DFT results

| compound | space group | system | theory | remark | mode-averaged phonon-defect scattering rate at 2 THz with only the interatomic force constants (IFCs) perturbed [ns⁻¹] | mode-averaged phonon-defect scattering rate at 3 THz with only the interatomic force constants (IFCs) perturbed [ns⁻¹] | mode-averaged phonon-defect scattering rate at 4 THz with only the interatomic force constants (IFCs) perturbed [ns⁻¹] | mode-averaged phonon-defect scattering rate at 6 THz with only the interatomic force constants (IFCs) perturbed [ns⁻¹] | mode-averaged phonon-defect scattering rate at 8 THz with only the interatomic force constants (IFCs) perturbed [ns⁻¹] | mode-averaged phonon-defect scattering rate at 12 THz with only the interatomic force constants (IFCs) perturbed [ns⁻¹] |
|---|---|---|---|---|---|---|---|---|---|---|
| 4H-SiC | P63mc | Nb on C's site, 4H polytype, quasi-cubic (k) C site, charge +1, Nb relaxed off the site, no free-carrier scattering, 1e20 defects/cm³ | HSE06 (partly with r2SCAN force constants) + T-matrix and Boltzmann transport | the same calculation in r2SCAN missed its lab check on dopants that give free carriers; the defect's scattering is probably a little low; from a small supercell, whose images affect the defect strongly | 0.27 | 1.4 | 5.2 | 120 | 170 | 210 |